Computed values

At the r2SCAN+DMFT at 600 K with a fixed double counting level, Co$_{15}$Ga$_2$Pr$_2$ [R$\bar{3}$m] shows a relative change in resistivity for a tenfold reduction in the assumed scattering rate of 19 % and a κ$_e$(600 K) from paramagnetic DMFT of 15.7 W/(m·K). According to r2SCAN+DMFT at 600 K with a fixed double counting, Al$_5$FeTc$_4$ [Pmmm] has a relative change in resistivity for a tenfold reduction in the assumed scattering rate of 63 %. According to r2SCAN+DMFT at 600 K with a fixed double counting, Co$_3$Fe$_2$Si [Cmmm] has a relative change in resistivity for a tenfold reduction in the assumed scattering rate of 12 %, a S²σ (paramagnetic, DMFT, T = 600 K) of 2.2 μW/(cm K²) and a κ$_e$(600 K) from paramagnetic DMFT of 10.4 W/(m·K). According to r2SCAN+DMFT at 600 K with a fixed double counting, Co$_4$GeMn$_3$ [I4/mmm] has a relative change in resistivity for a tenfold reduction in the assumed scattering rate of 6 %, a S²σ (paramagnetic, DMFT, T = 600 K) of 0.6 μW/(cm K²) and a κ$_e$(600 K) from paramagnetic DMFT of 9.2 W/(m·K). According to r2SCAN+DMFT at 600 K with a fixed double counting, Mn4C [Pm-3m] has a relative change in resistivity for a tenfold reduction in the assumed scattering rate of 1 %, a S²σ (paramagnetic, DMFT, T = 600 K) of 0.0 μW/(cm K²) and a κ$_e$(600 K) from paramagnetic DMFT of 7.1 W/(m·K). According to r2SCAN+DMFT at 600 K with a fixed double counting, FeNi2B [Pnma] has a relative change in resistivity for a tenfold reduction in the assumed scattering rate of 4 %, a S²σ (paramagnetic, DMFT, T = 600 K) of 0.2 μW/(cm K²) and a κ$_e$(600 K) from paramagnetic DMFT of 12.1 W/(m·K). According to r2SCAN+DMFT at 600 K, La4Re6O19 [I23] has a relative change in resistivity for a tenfold reduction in the assumed scattering rate of 77 %. At the r2SCAN+DMFT at 600 K with a fixed double counting level, MnNiSi2 [P21/m] (double counting: fixed, bands: r2scan, kelvin: 600) shows a relative change in resistivity for a tenfold reduction in the assumed scattering rate of 56 %. According to r2SCAN+DMFT at 600 K with J = 0.55 eV and a fixed double counting, Ge$_6$Mn$_6$Sc [P6/mmm] (j: 0.55, double counting: fixed, bands: r2scan, kelvin: 600) has a relative change in resistivity for a tenfold reduction in the assumed scattering rate of 18 % and a κ$_e$(600 K) from paramagnetic DMFT of 12.8 W/(m·K). At the r2SCAN+DMFT at 600 K with a fixed double counting level, AlFe$_4$Ge [C2/m] shows a relative change in resistivity for a tenfold reduction in the assumed scattering rate of 8 %, a S²σ (paramagnetic, DMFT, T = 600 K) of 0.0 μW/(cm K²) and a κ$_e$(600 K) from paramagnetic DMFT of 12.5 W/(m·K). At the r2SCAN+DMFT at 600 K with a fixed double counting level, CuAl2-type diiron boride shows a relative change in resistivity for a tenfold reduction in the assumed scattering rate of 18 % and a κ$_e$(600 K) from paramagnetic DMFT of 19.3 W/(m·K). At the r2SCAN+DMFT at 600 K with a fixed double counting level, W2Mn3Si [P63/mmc] shows a relative change in resistivity for a tenfold reduction in the assumed scattering rate of 22 % and a κ$_e$(600 K) from paramagnetic DMFT of 18.0 W/(m·K). According to r2SCAN+DMFT at 600 K with a fixed double counting, CoFe$_6$Si [P4/mmm] has a relative change in resistivity for a tenfold reduction in the assumed scattering rate of 8 %, a S²σ (paramagnetic, DMFT, T = 600 K) of 0.0 μW/(cm K²) and a κ$_e$(600 K) from paramagnetic DMFT of 13.7 W/(m·K). According to r2SCAN+DMFT at 600 K with U = 0.5 eV, J = 0.1 eV and a fixed double counting, BeFe$_2$ [I4/mcm] (u: 0.5, j: 0.1, double counting: fixed, bands: r2scan, kelvin: 600) has a relative change in resistivity for a tenfold reduction in the assumed scattering rate of 84 %. According to r2SCAN+DMFT at 600 K with a fixed double counting, Co4N [Pm-3m] has a relative change in resistivity for a tenfold reduction in the assumed scattering rate of 40 %, a S²σ (paramagnetic, DMFT, T = 600 K) of 0.7 μW/(cm K²) and a κ$_e$(600 K) from paramagnetic DMFT of 22.8 W/(m·K). At the r2SCAN+DMFT at 600 K with a fixed double counting level, ErFeAl [Amm2] shows a relative change in resistivity for a tenfold reduction in the assumed scattering rate of 8 %, a S²σ (paramagnetic, DMFT, T = 600 K) of 0.1 μW/(cm K²) and a κ$_e$(600 K) from paramagnetic DMFT of 9.6 W/(m·K). At the r2SCAN+DMFT at 600 K with a fixed double counting level, Mn$_6$ScSn$_6$ [P6/mmm] shows a relative change in resistivity for a tenfold reduction in the assumed scattering rate of 1 %, a S²σ (paramagnetic, DMFT, T = 600 K) of 0.1 μW/(cm K²) and a κ$_e$(600 K) from paramagnetic DMFT of 6.5 W/(m·K). At the r2SCAN+DMFT at 600 K with J = 1.8 eV and a fixed double counting level, Fe$_3$GaTa$_2$ [P6$_3$/mmc] (j: 1.8, double counting: fixed, bands: r2scan, kelvin: 600) shows a relative change in resistivity for a tenfold reduction in the assumed scattering rate of 0.00 %, a S²σ (paramagnetic, DMFT, T = 600 K) of 0.0 μW/(cm K²) and a κ$_e$(600 K) from paramagnetic DMFT of 9.3 W/(m·K). According to r2SCAN+DMFT at 600 K with a fixed double counting, ScMn6Sn4Ge2 [P6/mmm] has a relative change in resistivity for a tenfold reduction in the assumed scattering rate of 1 %, a S²σ (paramagnetic, DMFT, T = 600 K) of 0.1 μW/(cm K²) and an electronic thermal conductivity at 600 K from DMFT of 6.36 W/(m·K). According to r2SCAN+DMFT at 600 K with a fixed double counting, Co$_3$Ga$_4$Li [Pmmm] has a relative change in resistivity for a tenfold reduction in the assumed scattering rate of 79 %. According to r2SCAN+DMFT at 600 K with a fixed double counting, Fe$_2$Mo Laves phase has a relative change in resistivity for a tenfold reduction in the assumed scattering rate of 32 % and a κ$_e$(600 K) from paramagnetic DMFT of 21.1 W/(m·K). At the r2SCAN+DMFT at 600 K with a fixed double counting level, L10 MnPd (double counting: fixed, bands: r2scan, kelvin: 600) shows a relative change in resistivity for a tenfold reduction in the assumed scattering rate of 12 %, a S²σ (paramagnetic, DMFT, T = 600 K) of 5.0 μW/(cm K²) and a κ$_e$(600 K) from paramagnetic DMFT of 13.3 W/(m·K). According to r2SCAN+DMFT at 600 K with a fixed double counting, Mn4Fe3Al [Immm] has a relative change in resistivity for a tenfold reduction in the assumed scattering rate of 4 %, a S²σ (paramagnetic, DMFT, T = 600 K) of 0.0 μW/(cm K²) and a κ$_e$(600 K) from paramagnetic DMFT of 12.4 W/(m·K). At the r2SCAN+DMFT at 600 K level, MnPtZn$_2$ [Fm$\bar{3}$m] (double counting: following, bands: r2scan, kelvin: 600) shows a relative change in resistivity for a tenfold reduction in the assumed scattering rate of 9 %, a S²σ (paramagnetic, DMFT, T = 600 K) of 1.3 μW/(cm K²) and a κ$_e$(600 K) from paramagnetic DMFT of 15.8 W/(m·K).